At the r2SCAN level, B4 La1 W1 (No. 55) shows a high-frequency dielectric constant of 27.46, a wavenumber of the lowest optical phonon at the Γ point of 85 cm^-1 and a highest Γ-point phonon frequency including LO–TO splitting of 849 cm^-1.